Simulation summary

We ran DFT-r2SCAN on SrRuF₆ [#2] and found that its isochoric specific heat at 298 K is 0.550 J/(g K).

When yttrium carbide (Y<sub>3</sub>C<sub>4</sub>) [No. 128] (T = 300 K) is calculated with DFT-r2SCAN, the frequency below which heat is carried (50%) is 63 cm-1 and the frequency below which heat is carried (90%) is 151 cm-1.

We ran DFT-r2SCAN on MgHgSeS [R3m] and found that its band edge's slope at 300 K (valence edge at a fixed lattice) is 0.13 meV/K, its band edge's zero point shift (valence edge at a fixed lattice) is 42 meV and its band edge's shift at 300 K (valence edge at a fixed lattice) is 68 meV.

When hexagonal NbSi<sub>2</sub> (T = 300 K) is calculated with DFT-r2SCAN (remark: metallic, and in good metals electrons carry most of the heat; the lattice part leaves out scattering by electrons, so may be too high), the electronic thermal conductivity by Wiedemann Franz at 300 K is 24 W/(m K), the lattice thermal conductivity is 24 W/(m K), the isotopically pure lattice thermal conductivity is 24 W/(m K), the lattice thermal conductivity in 100 nm grains is 13 W/(m K), the lattice thermal diffusivity is 9.7 mm²/s, the isochoric heat capacity is 2.46 MJ/(m³ K) and the heat capacity weighted anharmonic linewidth percent of frequency is 0.26. When NbSi2 (P6222) is measured, the thermal conductivity is 16.6 W/(m K) (293 K).

When bismuth indium sulfide (Bi<sub>3</sub>InS<sub>6</sub>) [No. 36] is calculated with r²SCAN+rVV10 and r²SCAN, the largest longitudinal e is 2.57 C/m², the size of hydrostatic d is 18.0 pC/N, the largest longitudinal g is 68.3 mV m/N, the largest thickness coupling k2 is 7.6 %, the largest shear thickness coupling k2 is 34.4 % and the largest clamped film e31f is 4.30 C/m².

When V(BF<sub>4</sub>)F [No. 15] is calculated with r²SCAN+U, the percent change of axes for 1 percent of volume (a) is 0.20, the percent change of axes for 1 percent of volume (b) is 0.62 and the percent change of axes for 1 percent of volume (c) is 0.28.

When BiCuSF<sub>2</sub> [No. 63] is calculated with DFT-HSE06, the electronic permittivity is 4.96, the refractive index is 2.23, the birefringence is 0.202, the reflectance below the gap is 0.145 and the electronic polarisability is 12.0 Å³ per formula unit.

When electrons in Pt2GeO6 [C2/m] is calculated with HSE06+SOC, the Seebeck coefficient at 600 K (doping 1e+18 per cm³) is -606 μV/K, the Seebeck coefficient at 600 K (doping 1e+19 per cm³) is -409 μV/K, the Seebeck coefficient at 600 K (doping 1e+20 per cm³) is -222 μV/K and the Seebeck coefficient at 600 K (doping 1e+21 per cm³) is -102 μV/K.

We ran r²SCAN+U on CoInTeO<sub>6</sub> [No. 149] and found that its formation energy is -1.45 eV/atom.

We ran HSE06+SOC on holes in cubic Ca2Sn [Fm-3m] and found that its Seebeck coefficient at 900 K (doping 1e+18 per cm³) is -299 μV/K, its Seebeck coefficient at 900 K (doping 1e+19 per cm³) is 531 μV/K, its Seebeck coefficient at 900 K (doping 1e+20 per cm³) is 471 μV/K and its Seebeck coefficient at 900 K (doping 1e+21 per cm³) is 280 μV/K.

We ran DFT-r2SCAN on scandium indium oxide (ScInO<sub>3</sub>) [No. 194] and found that its electronic permittivity is 4.25, its ionic permittivity is 11.1, its refractive index is 2.06, its birefringence is 0.036, its reflectance below the gap is 0.120 and its electronic polarisability is 7.94 Å³ per formula unit.

When PO2F [P212121] is calculated with r²SCAN and r²SCAN+rVV10, the static dielectric constant is 4.5.

When electrons in La3PdGa5O14 [P321] is calculated with r²SCAN+SOC (remark: The electrons are so heavy that they may hop rather than move in bands, which the calculation assumes), the highest power factor over relaxation time (300 K) is 9.6 ×10¹⁰ W/(m K² s), the highest power factor over relaxation time (600 K) is 11 ×10¹⁰ W/(m K² s) and the highest power factor over relaxation time (900 K) is 11 ×10¹⁰ W/(m K² s).

We ran DFT-r2SCAN on Cu2O [Pn-3m] and found that its formation energy is -0.49 eV/atom. In the lab, Cu2O (Pn-3m) shows a formation enthalpy of -39.8 kcal/mol (298 K).

We ran r²SCAN+SOC on holes in FeRuP4 [P2/m] (remark: The undoped crystal's own electrons and holes change the coefficient by 10 μV/K or more up to 10¹⁹ per cm³ at 600 K and up to 10²⁰ at 900 K, and the second set's often at heavier doping and lower temperature too. Those values hang on the gap, and on giving electrons and holes the same relaxation time. r2SCAN usually makes a gap too narrow. HSE06 gives these bands a gap of 1.11 eV) and found that its Seebeck coefficient at 600 K (doping 1e+18 per cm³) is 211 μV/K, its Seebeck coefficient at 600 K (doping 1e+19 per cm³) is 466 μV/K, its Seebeck coefficient at 600 K (doping 1e+20 per cm³) is 319 μV/K and its Seebeck coefficient at 600 K (doping 1e+21 per cm³) is 149 μV/K.

We ran DFT-r2SCAN on Sr7Ir4O15 [P21] and found that its volume is 13.9 Å³/atom.

When potassium barium iron oxide (KBaFeO<sub>3</sub>) [No. 64] is calculated with r²SCAN+U, the energy above hull is 0.0 meV/atom and the density is 4.33 g/cm³.

When strontium niobium oxide (Sr<sub>5</sub>Nb<sub>4</sub>O<sub>15</sub>) [No. 165] is calculated with DFT-r2SCAN, the strongest Raman line is 787 cm-1, the strongest Raman line percent of area is 40, the strongest Raman line efficiency is 550 ×10⁻⁹ per cm per sr, the total Raman efficiency is 1400 ×10⁻⁹ per cm per sr and the mean electronic permittivity is 4.49.

We ran DFT-HSE06 on electrons in DyNiBi [F-43m] and found that its highest power factor over relaxation time (300 K) is 21 ×10¹⁰ W/(m K² s), its highest power factor over relaxation time (600 K) is 51 ×10¹⁰ W/(m K² s) and its highest power factor over relaxation time (900 K) is 86 ×10¹⁰ W/(m K² s).

When hafnium titanium platinum antimonide (Hf<sub>2</sub>TiPt<sub>4</sub>Sb<sub>4</sub>) [No. 121] is calculated with DFT-r2SCAN, the rms displacement at 298 K (Hf, c) is 0.064 Å, the rms displacement at 298 K (Hf, perpendicular to c) is 0.064 Å, the rms displacement at 298 K (Ti, c) is 0.069 Å, the rms displacement at 298 K (Ti, perpendicular to c) is 0.069 Å, the rms displacement at 298 K (Pt, c) is 0.070 Å and the rms displacement at 298 K (Pt, perpendicular to c) is 0.069 Å.

We ran r²SCAN+SOC on holes in PbZr3O4F6 [Fm-3m] and found that its Seebeck coefficient at 900 K (doping 1e+18 per cm³) is 616 μV/K, its Seebeck coefficient at 900 K (doping 1e+19 per cm³) is 418 μV/K, its Seebeck coefficient at 900 K (doping 1e+20 per cm³) is 226 μV/K and its Seebeck coefficient at 900 K (doping 1e+21 per cm³) is 78 μV/K.

When cobalt manganese chromium oxide (CoMnCrO<sub>4</sub>) [No. 91] (T = 300 K) is calculated with r²SCAN+U, the frequency below which heat is carried in 100 nm grains (50%) is 99 cm-1 and the frequency below which heat is carried in 100 nm grains (90%) is 218 cm-1.

We ran r²SCAN+rVV10 on AlCrS3 [Cmc21] and found that its energy above hull is 13 meV/atom, its cohesive energy is 4.49 eV/atom and its density is 3.01 g/cm³.

When PtSeS [No. 156] (T = 300 K) is calculated with r²SCAN+rVV10, the median free path (heat carriers) is 150 nm, the median speed (heat carriers) is 2.8 km/s and the median lifetime (heat carriers) is 35 ps.

When NaAu(SO4)2 [P21/c] is calculated with DFT-r2SCAN (remark: without LO-TO splitting), the highest zone-center phonon frequency is 1364 cm-1.

When niobium iridium indium antimonide (Nb<sub>2</sub>Ir<sub>2</sub>InSb) [No. 122] is calculated with DFT-r2SCAN, the largest shear thickness coupling k2 is 4.4 %, the largest clamped film e31f is 1.18 C/m² and the largest harvesting figure is 5.0 GPa.

When GeAsP [P21] is calculated with HSE06+SOC, the undoped Seebeck coefficient (best conducting, 900 K) is -47 μV/K, the undoped Seebeck coefficient (second, 900 K) is -302 μV/K and the undoped Seebeck coefficient (third, 900 K) is -406 μV/K.

When reedmergnerite (NaSi<sub>3</sub>BO<sub>8</sub>) (T = 600 K) is calculated with DFT-r2SCAN, the frequency below which heat is carried in 100 nm grains (50%) is 83 cm-1 and the frequency below which heat is carried in 100 nm grains (90%) is 600 cm-1.

When electron carriers in calcium phosphide (Ca<sub>5</sub>P<sub>8</sub>) [No. 12] is calculated with r²SCAN+SOC, the Seebeck coefficient at 900 K (doping 1e+18 per cm³) is -678 μV/K, the Seebeck coefficient at 900 K (doping 1e+19 per cm³) is -481 μV/K, the Seebeck coefficient at 900 K (doping 1e+20 per cm³) is -285 μV/K and the Seebeck coefficient at 900 K (doping 1e+21 per cm³) is -104 μV/K.

We ran r²SCAN+rVV10 on barium calcium gallium phosphide (Ba<sub>2</sub>CaGa<sub>2</sub>P<sub>4</sub>) [No. 12] and found that its rms displacement at 298 K (Ba, a) is 0.103 Å, its rms displacement at 298 K (Ba, b) is 0.103 Å, its rms displacement at 298 K (Ba, c) is 0.107 Å, its rms displacement at 298 K (Ca, a) is 0.103 Å, its rms displacement at 298 K (Ca, b) is 0.090 Å and its rms displacement at 298 K (Ca, c) is 0.094 Å.

We ran DFT-r2SCAN on calcium copper oxide (CaCu<sub>2</sub>O<sub>4</sub>) [No. 88] (T = 300 K) and found that its frequency below which heat is carried in 100 nm grains (50%) is 103 cm-1 and its frequency below which heat is carried in 100 nm grains (90%) is 212 cm-1.

When electron carriers in potassium scandium sulfide (KScS<sub>2</sub>) [No. 166] is calculated with r²SCAN+SOC, the Seebeck coefficient at 900 K (doping 1e+18 per cm³) is -730 μV/K, the Seebeck coefficient at 900 K (doping 1e+19 per cm³) is -532 μV/K, the Seebeck coefficient at 900 K (doping 1e+20 per cm³) is -336 μV/K and the Seebeck coefficient at 900 K (doping 1e+21 per cm³) is -156 μV/K.